InGaZnO<sub>4</sub> in the amorphous phase, O atom (bonded to 2 In and 2 Ga; 3.65 Å from the defect) at an O vacancy (charge +2; the missing O was bonded to 3 In and 1 Ga; nearest metals In at 2.1 Å, Ga at 2.3 Å, In at 2.5 Å, In at 3.0 Å and Ga at 3.3 Å) by LAK on r²SCAN geometries (remark: such values missed their lab check; a learned potential made the glass; includes a lasting rearrangement of the glass; the sign means little, as η is near 1) → C_Q (e²qQ/h) of ¹⁷O -1.03 MHz